r2SCAN predicts that Th₃NbN₆ (space group #36) has a calculated E_gap of 0.00 eV. HSE06 predicts that Ra₃MgTaNbO₉ (space group #156) has a calculated E_gap of 4.56 eV. HSE06 gives YRhZn₄ (space group #216) a calculated E_gap of 0.47 eV. HSE06 predicts that RaTc₂P₂ (space group #139) has a calculated E_gap of 0.00 eV. HSE06 gives Ba₂TaSe₂S₂ (space group #139) a calculated E_gap of 0.00 eV. r²SCAN+rVV10 predicts that (C₈H₁₂N₂)(C₂H₂O₄) (space group #2) has a calculated E_gap of 3.23 eV. HSE06 gives ordered Hf₀.₂Zr₀.₈C (space group #139) a calculated E_gap of 0.00 eV. r2SCAN gives CaIr₂GaAs (space group #129) a calculated E_gap of 0.00 eV. HSE06 gives C₁₂H₁₇NS₂ (space group #4) a calculated E_gap of 3.92 eV. HSE06 predicts that ThIrBi (space group #216) has a calculated E_gap of 0.00 eV. r2SCAN predicts that LaNiGaN (space group P4/nmm) has a calculated E_gap of 0.00 eV. HSE06 predicts that AuGa₅Te₈ (space group #111) has a calculated E_gap of 0.93 eV. HSE06 predicts that C16H4F10N4 (space group P-1) has a calculated E_gap of 3.30 eV. HSE06 predicts that CaRh₂P₂ (space group #154) has a calculated E_gap of 0.42 eV. HSE06 gives C16H12 (space group P21/c) a calculated E_gap of 3.42 eV. HSE06 predicts that La₂MnCuAs₂O₂ (space group #115) has a calculated E_gap of 0.00 eV. r2SCAN predicts that Ba₂Ag₄SnGe₃ (space group #115) has a calculated E_gap of 0.00 eV. HSE06 predicts that CuTiF₆ (space group #2) has a calculated E_gap of 4.56 eV. r2SCAN predicts that Ca₅CrN₅ (space group #57) has a calculated E_gap of 0.18 eV. HSE06 predicts that CsReF8 (space group P4/nmm) has a calculated E_gap of 3.70 eV. HSE06 predicts that NaMo₂O₂Cl₆ (space group #12) has a calculated E_gap of 0.00 eV. r2SCAN gives L21 Fe₂CrAl a calculated E_gap of 0.00 eV. r²SCAN+rVV10 gives CsKCaBr4 (space group I4mm) a calculated E_gap of 4.78 eV. r2SCAN predicts that Nb₂Pd₅Pt₅ (space group #12) has a calculated E_gap of 0.00 eV.